Calculated properties

compound & case & theory & remark & result \\
\hline
bare (0001) face of ruthenium & reaction Ru(acac)2(CO)2 → Ru(acac)(CO)2* + acac* (Ru(acac)2(CO)2 = bis(acetylacetonato)dicarbonylruthenium) at a full inhibitor layer of acetic acid (bound by AcOH → C2H3O2* + ½ H2; 7.6 per nm²), surface cell area 1.57 nm², p = 10 Pa & transition-state theory on optB88-vdW//r2SCAN+rVV10 & not checked against measurements; a surface atom is drawn up, over an unknown barrier; from a constrained structure, not a true saddle; with estimated vibrations & log10 k_fwd (k_fwd in s⁻¹, adsorbed reactant) at 250 °C -55.3 \\
amorphous WO3 with 4.1 OH per nm² (a model of tungsten's native oxide) & reaction O-H* + MoO2Cl2 → O-MoO2Cl* + HCl at a full inhibitor layer of butylphosphonic acid (bound by BuPO3H2 + OH* → PC4H10O3* + H2O; 1.4 per nm²), less one molecule per cell,, 1.46 nm² cell, gas at 10 Pa & transition-state theory on optB88-vdW//r2SCAN+rVV10 & not checked against measurements; a lower path may exist; from a constrained structure, not a true saddle; one patch of a glass that a learned potential made; the constraint may raise the top; with estimated vibrations & log10 k_fwd (k_fwd in s⁻¹, adsorbed reactant) at 400 °C 8.1 \\
amorphous SiO₂ with 4.1 OH/nm² & reaction O-H* + LaCp3 → O-La(C5H5)2* + CpH (LaCp3 = tris(cyclopentadienyl)lanthanum) at a full inhibitor layer of (dimethylamino)trimethylsilane (bound by SiMe3(NMe2) + H* → SiC3H9* + C2H7N; 2.8 per nm²), surface cell area 1.45 nm², p = 10 Pa & transition-state theory on optB88-vdW//r2SCAN+rVV10 & not checked against measurements; a spectator ligand has slipped on or left its metal; one patch of a glass that a learned potential made; the slab has a lower form; with estimated vibrations & log10 k_fwd (k_fwd in s⁻¹, adsorbed reactant) at 250 °C -14.5 \\
hexagonal-phase La₂O₃(0001) hydroxylated to 10.0 OH groups/nm² & reaction O-H* + HfCl4 → O-HfCl3* + HCl at a full inhibitor layer of aniline (bound by aniline + OH* → C6H6N* + H2O; 3.3 per nm²), surface cell area 1.20 nm², p = 10 Pa & transition-state theory on optB88-vdW//r2SCAN+rVV10 & not checked against measurements; from a constrained structure, not a true saddle; the slab has a lower form; the surface has many forms, and lower ones may exist; with estimated vibrations & log10 k_fwd (k_fwd in s⁻¹, adsorbed reactant) at 250 °C 3.1 \\
bare (110) face of tungsten & reaction [C4H9S]* + Si2Cl6 → Cl* + [C4H9S]Si(SiCl3)Cl2 at a full inhibitor layer of butanethiol (bound by BuSH → C4H9S* + ½ H2; 6.1 per nm²), surface cell area 1.48 nm², p = 10 Pa & transition-state theory on optB88-vdW//r2SCAN+rVV10 & not checked against measurements; an inhibitor lifts off the surface, over an unknown barrier; from a constrained structure, not a true saddle; with estimated vibrations & log10 k_fwd (k_fwd in s⁻¹, adsorbed reactant) at 400 °C -13.3 \\
bare (110) face of molybdenum & reaction Mo(CO)6 → Mo(CO)5* + CO* at a full inhibitor layer of C6H6 (bound by C6H6 → C6H5* + ½ H2; 2.6 per nm²), surface cell area 1.54 nm², p = 10 Pa & transition-state theory on optB88-vdW//r2SCAN+rVV10 & not checked against measurements; from a constrained structure, not a true saddle; the inhibitors move aside, over an unknown barrier; the rate leaves out the wait in a deeper state, so may be far too fast; the top is only an upper limit; the top may be a constrained point on the way into the layer; with estimated vibrations & log10 k_fwd (k_fwd in s⁻¹, adsorbed reactant) at 250 °C 4.1 \\
hydroxylated monoclinic HfO₂(-111) surface with 2.3 terminal and 2.3 bridging OH groups per nm² & reaction O-H* + HfCp(NMe2)3 → O-Hf(NMe2)3* + CpH (HfCp(NMe2)3 = (cyclopentadienyl)tris(dimethylamido)hafnium), surface cell area 1.31 nm², p = 10 Pa & transition-state theory on HSE06-D3(BJ)//r2SCAN+rVV10 & r2SCAN+rVV10 missed its lab check on sticking probabilities; a lower path may exist; with estimated vibrations & log10 k_fwd (k_fwd in s⁻¹, adsorbed reactant) at 250 °C 5.2 \\
clean TiN(100) & reaction Ru(cymene)(chd) → Ru(cymene)* + chd* (Ru(cymene)(chd) = (1,3-cyclohexadiene)(p-cymene)ruthenium) at a full inhibitor layer of acetylacetone (enol) (bound by Hacac → C5H7O2* + ½ H2; 3.4 per nm²), surface cell area 1.78 nm², p = 10 Pa & transition-state theory on optB88-vdW//r2SCAN+rVV10 & not checked against measurements; a surface atom is drawn up, over an unknown barrier; from a constrained structure, not a true saddle; its electronic state is in doubt; with estimated vibrations & log10 k_fwd (k_fwd in s⁻¹, adsorbed reactant) at 250 °C -54.1 \\
bare (111) face of copper & reaction HfCl4 → HfCl3* + Cl* at a full inhibitor layer of diethyl disulfide (bound by Et2S2 → 2 C2H5S*; 2.7 per nm²), surface cell area 1.48 nm², p = 10 Pa & transition-state theory on optB88-vdW//r2SCAN+rVV10 & not checked against measurements; an unconfirmed saddle; the inhibitors move aside, over an unknown barrier; with estimated vibrations & log10 k_fwd (k_fwd in s⁻¹, adsorbed reactant) at 250 °C 5.7 \\
model native oxide of Mo: a-MoO₃, 4.1 OH nm⁻² & reaction O-[C6H11]* + Ru(EtCp)2 → O-Ru(EtCp)* + [C6H11]EtCp (Ru(EtCp)2 = bis(ethylcyclopentadienyl)ruthenium) at a full inhibitor layer of 3-hexyne (bound by hexyne + H* → C6H11*; 2.7 per nm²), less one molecule per cell,, surface cell area 1.46 nm², p = 10 Pa & transition-state theory on optB88-vdW//r2SCAN+rVV10 & not checked against measurements; one patch of a glass that a learned potential made; with estimated vibrations & log10 k_fwd (k_fwd in s⁻¹, adsorbed reactant) at 250 °C -21.2 \\
hydroxylated m-ZrO₂(-111) surface (bridging OH density 4.5 nm⁻²) with the adsorbed O-MoOF₃* formed by O-H* + MoOF₄ → O-MoOF₃* + HF & reaction MoOF3* + H2 → MoHF3(OH)*, surface cell area 1.33 nm², p = 10 Pa & transition-state theory on HSE06-D3(BJ)//r2SCAN+rVV10 & not checked against measurements; includes a rearrangement of the surface; with estimated vibrations & log10 k_fwd (k_fwd in s⁻¹, adsorbed reactant) at 250 °C -1.9 \\
hydroxylated wurtzite ZnO(0001), with 5.6 bridging OH per nm² & reaction O-H* + HfCl4 → O-HfCl3* + HCl at a full inhibitor layer of (dimethylamino)trimethylsilane (bound by SiMe3(NMe2) + H* → SiC3H9* + C2H7N; 2.8 per nm²), 1.44 nm² cell, gas at 10 Pa & transition-state theory on optB88-vdW//r2SCAN+rVV10 & not checked against measurements; a surface atom is drawn up, over an unknown barrier; from a constrained structure, not a true saddle; other bonds change too; the polar slab has an unscreened field; the top may be a constrained point on the way into the layer; with estimated vibrations & log10 k_fwd (k_fwd in s⁻¹, adsorbed reactant) at 250 °C 5.0 \\